Mo4InB2P [P-6m2]
functional: r2SCAN+D3(BJ)+SOC
DOS near EF (about ±0.2 eV): 0.447 states/eV per atom

Si3C [Pmn2_1], -0.5% biaxial strain parallel to (100)
functional: DFT (PBEsol)
DOS near EF (about ±0.2 eV): 0.126 states/eV per atom
strain energy per atom: 0.504 meV atom⁻¹
half-trace of the in-plane stress tensor (compression negative): -1.393 GPa

η-Ti3N2
functional: DFT (PBEsol)
DOS near EF (about ±0.2 eV): 0.529 states/eV per atom

NaFeSe2 [I-4m2]
functional: HSE06 hybrid DFT
remark: not the ground state
DOS near EF (about ±0.2 eV): 0.129 states/eV per atom
degree of spin polarisation around EF: 98.01 %
maximum local spin moment: 3.341 μ_B

Mg3Zr intermetallic [Cmmm]
functional: r2SCAN meta-GGA
DOS near EF (about ±0.2 eV): 0.686 states/eV per atom
mean magnitude of the group velocity on the Fermi surface: 4.476 10⁵ m/s
Drude plasma energy ħω_p averaged over directions: 4.723 eV
ρ × λ (directional average): 12.41 10⁻¹⁶ Ω m²

CuAl2-type Ta2Ni [I4/mcm], +2% biaxial strain in the (100) plane, other dimensions held
functional: HSE06 hybrid DFT
DOS near EF (about ±0.2 eV): 0.711 states/eV per atom
strain energy per atom: 19.29 meV atom⁻¹
half-trace of the in-plane stress tensor (compression negative): 9.576 GPa

CrB-type ZrSi, -1.2% uniaxial strain parallel to [010]
functional: HSE06 hybrid DFT
DOS near EF (about ±0.2 eV): 0.211 states/eV per atom
strain energy per atom: 2.684 meV atom⁻¹
applied uniaxial stress (σ > 0 for tension): -4.144 GPa

In3NAs2 [P3m1], +1.5% uniaxial strain parallel to [0001]
functional: HSE06 hybrid DFT
DOS near EF (about ±0.2 eV): 0.096 states/eV per atom

NiNbP2 [P63/mmc]
functional: DFT-LDA
DOS near EF (about ±0.2 eV): 0.398 states/eV per atom

LaRhPdAu intermetallic [Pmmm]
functional: DFT-LDA
DOS near EF (about ±0.2 eV): 0.422 states/eV per atom
mean magnitude of the group velocity on the Fermi surface: 5.063 10⁵ m/s

La2TiNbGe2 [P-4m2], +2% biaxial strain in the (001) plane, other dimensions held
functional: HSE06 hybrid DFT
DOS near EF (about ±0.2 eV): 0.553 states/eV per atom
strain energy per atom: 10.96 meV atom⁻¹
half-trace of the in-plane stress tensor (compression negative): 3.610 GPa

Nb4ZnSiC2 [P-6m2], in the Nb4ZnAlC2 lattice
functional: DFT-LDA
DOS near EF (about ±0.2 eV): 0.512 states/eV per atom

Au2Ge2BiSb [Pm], +1% uniaxial strain parallel to [001]
functional: r2SCAN meta-GGA
DOS near EF (about ±0.2 eV): 0.436 states/eV per atom

HfTiCN [R3m], at 7.5 GPa
functional: r2SCAN+rVV10
DOS near EF (about ±0.2 eV): 0.281 states/eV per atom
mean magnitude of the group velocity on the Fermi surface: 7.081 10⁵ m/s

C49 HfSi2 [Cmcm]
functional: r2SCAN meta-GGA
DOS near EF (about ±0.2 eV): 0.232 states/eV per atom

CdSn2Se2Te [P3m1], -3% biaxial strain in the (0001) plane
functional: r2SCAN-L
DOS near EF (about ±0.2 eV): 0.055 states/eV per atom
strain energy per atom: 13.31 meV atom⁻¹
half-trace of the in-plane stress tensor (compression negative): -2.297 GPa

silver manganese lead telluride Ag2MnPbTe4 [I-42m]
functional: DFT-LDA
DOS near EF (about ±0.2 eV): 0.472 states/eV per atom
degree of spin polarisation around EF: 27.10 %
maximum local spin moment: 3.698 μ_B

MgYAu2Hg2 [P-3m1]
functional: HSE12s
DOS near EF (about ±0.2 eV): 0.395 states/eV per atom

Y3Ru2Zn intermetallic [P4/mmm]
functional: HSE06 hybrid DFT
DOS near EF (about ±0.2 eV): 0.575 states/eV per atom

Cu3Sn intermetallic [P6_3/mmc], biaxially strained by +3% in the (11-20) plane, cell otherwise fixed
functional: r2SCAN meta-GGA
DOS near EF (about ±0.2 eV): 0.286 states/eV per atom
strain energy per atom: 19.71 meV atom⁻¹
half-trace of the in-plane stress tensor (compression negative): 6.870 GPa

ordered In0.5Ga0.5Se [R3m]
functional: AM05
DOS near EF (about ±0.2 eV): 0.207 states/eV per atom
mean magnitude of the group velocity on the Fermi surface: 5.800 10⁵ m/s

barium magnesium cadmium germanide Ba2MgCd3Ge4 [C222], biaxially strained by +1% in the (001) plane, cell otherwise fixed
functional: vdW-DF-C09
DOS near EF (about ±0.2 eV): 0.347 states/eV per atom

TiSTe [P-3m1], -4.5% biaxial strain parallel to (0001)
functional: rVV10
DOS near EF (about ±0.2 eV): 0.555 states/eV per atom
strain energy per atom: 36.83 meV atom⁻¹
half-trace of the in-plane stress tensor (compression negative): -5.763 GPa

hafnium aluminum silicide Hf2AlSi2 [Immm], biaxially strained by +1.6% in the (010) plane, cell otherwise fixed
functional: SG4
DOS near EF (about ±0.2 eV): 0.421 states/eV per atom
strain energy per atom: 9.221 meV atom⁻¹
half-trace of the in-plane stress tensor (compression negative): 5.470 GPa